When As on Si's site next to a vacancy of Si in diamond cubic Si (Fd-3m) (net spin 1 μB at charge 0 and 0 μB at charge -1) is calculated with DD-r2SCAN (remark: the spin is unsure; a lower electronic state was found; other motions may carry the capture; the carrier moves to other atoms on the way, and a lower barrier may exist; such barriers missed their lab check, and real ones can be far lower), the Marcus barrier for hole capture in charge state -1 is 0.26 eV.
We ran HISS on the point defect $\mathrm{Si_{N}}$ in wurtzite gallium nitride (net spin 2 μB at charge +1 and 1 μB at charge 0) (remark: one charge is never the lowest (negative U); the same atoms are lower as another defect; the carrier changes its orbital on the way; such barriers missed their lab check, and real ones can be far lower) and found that its Marcus electron-capture barrier, q = +1 is 1.57 eV and its Marcus barrier for hole capture in charge state 0 is 0.35 eV.
When the $\mathrm{Ga_{Si}}$-$\mathrm{Vac_{C}}$ associate in 4H-silicon carbide (on the hexagonal site of Si and the quasi-cubic site of C, net spin 0 μB at charge +1 and 1 μB at charge 0) is calculated with HSE06 hybrid DFT (remark: such barriers missed their lab check, and real ones can be far lower), the Marcus electron-capture barrier, q = +1 is 0.16 eV, the classical hole capture barrier at charge 0 from the configuration coordinate diagram is 1.48 eV and the Marcus barrier for hole capture in charge state 0 is 1.32 eV.
We ran r2SCAN meta-GGA on a vacancy of Ge next to interstitial F in zinc-blende SiGe (F-43m) (an ordered alloy, net spin 0 μB at charge +1 and 1 μB at charge 0) (remark: the same atoms are lower as another defect; one charge is never the lowest (negative U); one charge would lose its carrier to a band; such barriers missed their lab check, and real ones can be far lower) and found that its Marcus electron-capture barrier, q = +1 is 0.97 eV, its classical hole capture barrier at charge 0 from the configuration coordinate diagram is 0.04 eV and its Marcus barrier for hole capture in charge state 0 is 0.04 eV.
We ran HSE06 hybrid DFT on the point defect $\mathrm{Hg_{Si}}$ in α-quartz silica (net spin 1 μB at charge -1 and 0 μB at charge -2, in a metastable form at charge -1) (remark: such barriers missed their lab check, and real ones can be far lower) and found that its Marcus barrier for hole capture in charge state -2 is 1.92 eV.
We ran HSE06 hybrid DFT on the point defect $\mathrm{Br_{O}}$ in monoclinic hafnium oxide (on the O site with 3 Hf neighbours at a mean 2.08 Å, net spin 0 μB at charge +5 and 1 μB at charge +4) (remark: it has rearranged away from the named sites; one charge is never the lowest (negative U); an unsure charge correction; from an extrapolated curve; such barriers missed their lab check, and real ones can be far lower) and found that its Marcus electron-capture barrier, q = +5 is 1.45 eV.
We ran DD-r2SCAN on the point defect $\mathrm{As_{N}}$ in β-silicon nitride (on the N site with 3 Si neighbours at a mean 1.73 Å, net spin 0 μB at charge +2 and 1 μB at charge +1) (remark: one charge is never the lowest (negative U); other motions may carry the capture; such barriers missed their lab check, and real ones can be far lower) and found that its Marcus barrier for hole capture in charge state +1 is 0.03 eV.
When the $\mathrm{Al_{Ga}}$-$\mathrm{Vac_{O}}$ associate in IGZO (P2/m) (with its cations ordered, on the O site with 1 Ga + 3 In neighbours at a mean 2.15 Å, net spin 1 μB at charge +1 and 0 μB at charge 0, in a metastable form at charge 0) is calculated with r2SCAN meta-GGA (remark: one charge is never the lowest (negative U); the pair isn't bound at some charges; one charge would lose its carrier to a band; from an extrapolated curve; such barriers missed their lab check, and real ones can be far lower), the Marcus electron-capture barrier, q = +1 is 0.22 eV and the Marcus barrier for hole capture in charge state 0 is 0.52 eV.